{"compound": "Zr2SnPtSe8", "system": "sheet", "method": "PW91", "electron affinity [eV]": 5.1}
{"compound": "GeSe", "system": "sheet, -1.5% biaxial strain in its plane", "method": "DFT-PBE", "electron affinity [eV]": 3.6}